Calculations on trigonal Bi$_4$GaSe$_7$ in P$\bar{3}$m1, No. 164 with DFT-LDA (remark: doubtful: it includes the strain energy of another functional's geometry) yield an enthalpy of formation of -0.33 eV per atom.
Calculations on Fe3C2 in Cmcm with DFT-LDA (remark: doubtful: it includes the strain energy of another functional's geometry) yield an enthalpy of formation of 0.04 eV per atom.
With PET-MAD-S 1.6 (machine-learned potential), we obtain for Na2Al2SeS3 in C2 an enthalpy of formation of -1.39 eV per atom.
With DFT (PBEsol), we obtain for monoclinic CdSSe$_3$Zn$_3$ in Cm, No. 8 an enthalpy of formation of -0.66 eV per atom.